Computed values

LaScSe$_{2}$O$_{2}$ (space group Aea2) by DFT (r2SCAN) (remark: doubtful: the cell and its end members may not have kept one structure) -> E$_{mix}$ (ref. ScSeO and LaSeO, both Cmce) 52.62 meV per atom